r2SCAN+rVV10 run on methylated amorphous SiO2 (a model of SiOCH), with 2.8 Si-CH3 and 1.4 OH per nm², carrying the product of O-H* + CoCp(CO)2 → O-Co(CO)2* + CpH, reaction Co(CO)2* + H2 → CoH(CO)2* + H* (with that H on an atom that held the fragment), 1.45 nm² cell (remark: not checked against measurements; one patch of a glass that a learned potential made; the slab may have a lower form) finished: activation barrier from the adsorbed state = 0.47 eV